First-principles data

crystal	symmetry	theory	formation energy from the elements [eV per atom]
Cu5ZnO6	Amm2	PBEsol	-0.60